{"formula": "Ru(10-10) + 1.1 Cl nm⁻² (terrace)", "case": "etch step *RuO + *Cl → RuOCl(g) (the Ru is an adatom, and takes Cl from the terrace), surface unit cell of 0.92 nm²", "xc": "r2SCAN+rVV10", "remark": "r2SCAN+rVV10's magnetism here may be an artefact; the saddle may be that of another motion", "ΔZPE‡ [eV]": -0.01}
{"formula": "bilayer of H-MoSeTe (Se-Mo-Te from the bottom) on H-MoSeTe (Te-Mo-Se from the bottom) in AbA BcB stacking", "case": "stacking order: bottom → top, anions: uppercase", "xc": "LDA", "remark": "not checked against measurements", "energy of the valence band top measured from the vacuum level above [eV]": -4.303, "CBM energy referenced to the top-surface vacuum level [eV]": -3.848}
{"formula": "amorphous mixed oxide of indium, gallium and zinc in the atomic proportions 2:3:1", "case": "O atom (bonded to 1 Ga and 2 Zn; to 1 Ga and 3 Zn without the defect; 3.55 Å from the defect) at interstitial H (charge -1; as a hydroxyl; nearest metals In at 2.3 Å, Ga at 2.5 Å, Ga at 2.6 Å, Ga at 2.7 Å and Zn at 3.0 Å)", "xc": "HSE06 on r2SCAN geometries", "remark": "such values missed their lab check; a learned potential made the glass; metals trap two of the electrons, and in HSE06 such forms are almost never as stable as charge +1; includes a lasting rearrangement of the glass", "C_Q(¹⁷O) [MHz]": 4.55}
{"formula": "adsorbed Rh(C2H4)2(acac) on rhodium (111) carrying 7.6 CO/nm²", "case": "1.57 nm² cell, acac: acetylacetonate", "xc": "rev-vdW-DF2", "remark": "this method missed its lab check on clean surfaces; it may split as it lands", "change in adsorption energy relative to the clean surface (positive = weaker binding) [eV]": 0.68}
{"formula": "CaAg2", "sg": "Imma", "case": "(110) top surface, current along [1-11], single crystal with fully diffuse surfaces", "xc": "r2SCAN + a Boltzmann size-effect model", "remark": "not checked against measurements; its bulk resistivity comes from a calculation that missed its lab check", "square-wire resistivity at 295 K and 5 nm linewidth [micro-ohm cm]": 43.3, "square-wire resistivity at 295 K and 10 nm linewidth [micro-ohm cm]": 25.8, "square-wire resistivity at 295 K and 20 nm linewidth [micro-ohm cm]": 16.9}
{"formula": "ZnTe (F-43m) at a substitutional N doping level of 2.8×10²⁰ cm⁻³ (Te-site dopant fraction x = 1.56%)", "case": "neutral dopants in a periodic supercell, lattice constants fixed at the undoped r2SCAN+rVV10 values, without SOC", "xc": "r²SCAN", "remark": "not checked against measurements", "Fermi velocity relative to that of the undoped band, corrected for supercell zone folding": 0.96, "unfolded spectral weight at the Fermi wave vector kF [%]": 96, "proportion of the band's wavefunction weight on N sites at E = EF [%]": 0.7, "Fermi-surface band character from the original atom on the dopant site, before substitution [%]": 1.3}
{"formula": "polar orthorhombic HfO2", "sg": "Pca2_1, orthorhombic", "case": "Si_{Hf}-Ti_{Hf} pair, charge -3, spin 3/2, about C1 symmetry, nucleus: O with 3 Hf at 2.07 to 2.18 Å, 4.56 Å from the atom with the most spin", "xc": "HSE", "remark": "a state with opposed spins is lower; the ground state is unsure; the electron may be partly the host's own", "¹⁷O principal hyperfine coupling constant (smallest in magnitude) [MHz]": -6.68, "intermediate-magnitude principal value of the ¹⁷O hyperfine tensor [MHz]": -6.83, "oxygen-17 hyperfine interaction tensor eigenvalue farthest from zero [MHz]": -9.97, "core spin-polarisation contribution to A_iso(¹⁷O) [MHz]": 0.65}
{"formula": "amorphous mixed oxide of indium, gallium and zinc in the atomic proportions 3:1:2", "case": "H atom (of a hydroxyl; nearest O at 0.965 and 2.83 Å; its O has Zn at 2.14 Å (which has 4 O), In at 2.22 Å (6 O), Zn at 2.23 Å (5 O)) at interstitial H (charge -1; as a hydroxyl; nearest metals Ga at 2.6 Å, In at 2.7 Å, In at 2.7 Å, Zn at 2.8 Å and Zn at 2.8 Å)", "xc": "HSE06 on r2SCAN geometries", "remark": "such values missed their lab check, which had only other elements; a learned potential made the glass; metals trap two of the electrons, and in HSE06 such forms are almost never as stable as charge +1; includes a lasting rearrangement of the glass", "²H quadrupole coupling constant C_Q [MHz]": 0.302, "asymmetry parameter of the nuclear quadrupole interaction": 0.02}
{"formula": "BN", "sg": "F-43m", "case": "Cr on B's site, charge -1, spin 2, about Cs symmetry, nucleus: Cr with 4 N at 1.84 to 1.87 Å, part of the defect and with the most spin", "xc": "r2SCAN on HSE06 geometries", "remark": "not checked against measurements", "chromium-53 nuclear quadrupole coupling constant (NQCC) [MHz]": -53.7}
{"formula": "shorted capacitor with a tetragonal PbTiO3 (001) ferroelectric layer (P4mm) on SrRuO3(001) with SrO termination and under Pd(001)", "case": "17 cation planes thick, ending in TiO2, cubic perovskite SrRuO3 and fcc Pd strained to fit the film, abrupt single-domain model", "xc": "r2SCAN+rVV10", "remark": "not checked against measurements", "energy difference between the two polarisation directions (upward minus downward) [J m-2]": 0.42}
{"formula": "reaction MoH2(Cp)* → MoH2* + (Cp)* on Si-terminated Mo5Si3(110)", "xc": "harmonic transition-state theory on optB88-vdW//rev-vdW-DF2", "remark": "the same calculation in rev-vdW-DF2 missed its lab check on barriers; the saddle has no imaginary mode on a rigid slab; the barrier may be far too high, as the path may not begin at the reactant's lowest pose", "log10 k_fwd (s⁻¹) at 200 °C": -11.6, "log10 k_fwd (s⁻¹) at 300 °C": -7.3, "log10 k_fwd (s⁻¹) at 400 °C": -4.3, "lg(k_rev/s⁻¹) at 300 °C, site-normalised, unit coverages": 11.2}
{"formula": "amorphous mixed oxide of indium, gallium and zinc in the atomic proportions 4:1:1", "case": "O atom (bonded to 2 In and 2 Ga; 2.45 Å from the defect) at an O vacancy with one H 4.1 Å away (charge -1; as H on metal; the missing O was bonded to 3 In and 1 Ga; the metals nearest to the vacant site are In at 1.6 Å, In at 1.7 Å, In at 2.5 Å, In at 3.3 Å and In at 3.4 Å)", "xc": "HSE06 on r2SCAN geometries", "remark": "such values missed their lab check; a learned potential made the glass; it may ionize in a larger cell; metals trap two of the electrons, and in HSE06 such forms are almost never as stable as charge +1", "C_Q(¹⁷O) [MHz]": -2.30}
{"formula": "Ge(111):H (1 H per top Ge)", "case": "etch step (*Ge)2GeF2 + HF(g) + H2O(g) → (*Ge)GeF3 + *GeH + H2O(g) (HF breaking the Ge-Ge back bond, with H2O as the proton's relay; once the site has reacted with 1 HF), 1.25 nm² supercell", "xc": "r2SCAN+rVV10", "remark": "its k-points omit Γ, so the gap may be too wide", "slab valence band maximum (VBM) including surface states, relative to vacuum, before reaction [eV]": -5.20, "lowest unoccupied orbital energy of the initial slab on the absolute vacuum scale [eV]": -3.65, "highest occupied eigenvalue of the reacted slab, referenced to the vacuum level, with no gas-phase products present [eV]": -5.45}
{"formula": "antipolar orthorhombic (Pbca) HfO2 doped with 12.5 cat.% Gd, charge-compensated by oxygen vacancies on 3.12% of the O sites", "case": "-2% biaxial strain relative to the polar phase's (111) plane, lowest-energy orientation for this phase, one Hf28Gd4O62 SQS cell", "xc": "HSE06 on r2SCAN+rVV10 geometries", "remark": "not checked against measurements", "film energy relative to the polar orthorhombic phase (Pca2_1) film [meV per formula unit]": 4.9}
{"formula": "amorphous Al2O3 between TaN(001) electrodes", "case": "O atom (bonded to 3 Al at 1.81 to 1.99 Å and 1 Ta at 2.19 Å; 2.0 Å into the amorphous Al2O3 from the electrode's outer plane) in a stack", "xc": "PBEsol ΔSCF on r2SCAN geometries", "remark": "atoms' shifts narrowly missed their lab check; one small model of the interface; the stack has a lower, rebuilt form; the oxide's binding energies are probably too high", "O 1s XPS peak position in binding energy (EF = 0, calibrated to one measured peak) [eV]": 532.31}
{"formula": "surface step Al(C2H5)3(ads) → Al(C2H5)2(ads) + C2H5(ads) on Al/Ni-terminated NiAl(110) with a preadsorbed PF3 coverage of 2.1 nm⁻²", "case": "0.94 nm² surface supercell", "xc": "RPBE//rev-vdW-DF2", "remark": "the reactant is unbound in this method, so this means little", "barrier height from the adsorbed reactant to the transition state [eV]": 0.08}
{"formula": "Mg at the Σ11 [1-10] symmetric tilt grain boundary with (113) boundary plane in fcc Al", "case": "segregant areal density 1.08 nm^-2", "xc": "RPBE", "remark": "the same calculation in r2SCAN missed its lab check", "E_seg at the most stable site (reference: most stable site in bulk Al, negative = bound) [eV]": -0.12}
{"formula": "F-covered GaN(0001) having three F atoms for each four uppermost Ga", "case": "ligand transfer F* + Hacac → acac* + HF, which hands acac to a top Ga atom (originally bonded to 3 N and 3 F), surface unit cell of 1.40 nm²", "xc": "r2SCAN+rVV10", "remark": "other bonds change too; the polar slab has an unscreened field", "ZPE(TS) − ZPE(adsorbed state) [eV]": -0.05, "ZPE correction to the transition-state energy (vs. separated reactants) [eV]": -0.05, "zero-point energy correction to the reaction energy, from separated reactants to separated products [eV]": -0.11}
{"formula": "diamond cubic Si", "sg": "Fd-3m, cubic", "case": "Al_{Si}-Al_{Si} pair, total spin moment of 0 μB in the 0 charge state and 1 μB in the -1 charge state", "xc": "HISS", "remark": "such barriers missed their lab check, and real ones can be far lower", "ΔEb for e⁻ capture (Marcus), initial charge state 0 [eV]": 0.14, "Eb (Marcus), hole capture, q = -1 [eV]": 0.05}
{"formula": "Ag_5 cluster on monolayer MoSe2", "case": "lowest-energy 3D or upright configuration", "xc": "r2SCAN+rVV10", "remark": "the program warned about an electronic state", "minimum Ag–Ag distance within the cluster [angstrom]": 2.67, "minimum distance to surface Se atoms [angstrom]": 2.67, "total Bader charge of the cluster [e]": 0.36, "net spin magnetization of the cluster by Hirshfeld partitioning [μB]": 0.5, "metal–support adhesion energy of the whole cluster, with the free cluster held in its adsorbed shape (positive if bound) [eV]": 2.30}
{"formula": "a-Ga-Zn-O (cation ratio Ga:Zn = 1:5)", "case": "O atom (neighbours Zn at 1.93 Å (which has 4 O), Zn at 2.01 Å (5 O), Zn at 2.04 Å (4 O), Zn at 2.08 Å (4 O)), pristine structure from quench run 4, 1 eV line broadening, absolute energy scale set by the measured peak of ZnO", "xc": "r2SCAN with a full core hole", "remark": "such values missed their lab check; a learned potential made the glass", "O K-edge absorption threshold (taken at a cross-section of 0.25 Mb) [eV]": 531.51, "O K-edge XAS centroid (528–548 eV) [eV]": 538.81, "energy of the 1st of 2 peaks in the oxygen K-edge X-ray absorption spectrum [eV]": 534.0, "O K-edge XAS peak position (peak 2 of 2) [eV]": 540.6}
{"formula": "ordered Ga0.875Al0.125As", "sg": "F-43m, cubic", "case": "Pb_{Ga} defect, ordered alloy, Wyckoff position 4a, coordinated by 4 As at an average distance of 2.46 Å", "xc": "HSE", "remark": "this method missed its lab check", "highest stable charge q [e]": 1, "minimum stable charge q_min [e]": 0.00}
{"formula": "aqueous reaction H2O2 + H16Ge10 (SMILES [GeH2]1[GeH]2[GeH2][GeH]3[GeH2][GeH]1[GeH2][GeH]([GeH2]2)[GeH2]3) → H2O + H16Ge10O (SMILES [O]1[GeH2][GeH]2[GeH2][GeH]3[GeH2][GeH]1[GeH2][GeH]([GeH2]2)[GeH2]3)", "case": "1 molar in pure water, molecules treated as undissociated, explicit solvent omitted", "xc": "ωB97M-V/C-PCM//B3LYP-D4", "remark": "checked against only a few measurements", "change in Gibbs energy on reaction at 25 °C [kJ mol⁻¹]": -318.6}
{"formula": "2H-AlN", "case": "Hf_{Al}-H_{i} pair, in the q = 0 charge state", "xc": "r²SCAN", "Bader effective charge of an individual N atom at a distance of 3.4 Å from the defect center [e]": -2.39, "Bader effective charge of an individual Al atom at a distance of 3.5 Å from the defect center [e]": 2.40, "mean Bader charge per atom for 2 N atoms lying 4.1 Å from the defect center [e]": -2.39, "Bader effective charge of an individual Al atom at a distance of 4.5 Å from the defect center [e]": 2.40, "Bader effective charge of an individual Al atom at a distance of 4.7 Å from the defect center [e]": 2.40, "Bader effective charge of an individual Al atom at a distance of 5.3 Å from the defect center [e]": 2.40}